{"formula": "pristine W(110)", "case": "intact adsorbed H2O2, adsorbate coverage of 0.88 per nm²", "xc": "r2SCAN on r2SCAN+rVV10 geometries", "remark": "at best metastable, as a reacted form is lower", "work function of the adsorbate-covered surface [eV]": 4.86}
{"formula": "bare Cu(100)", "case": "intact adsorbed acetic acid, coverage 0.99 per nm²", "xc": "r2SCAN on r2SCAN+rVV10 geometries", "work function of the adsorbate-covered surface [eV]": 3.68}